{"compound": "ordered AlP0.25As0.75", "space_group": "R3m, rhombohedral", "system": "at 4 gigapascals", "method": "GW (G0W0@r2SCAN)", "theoretical smallest direct gap [eV]": 3.001}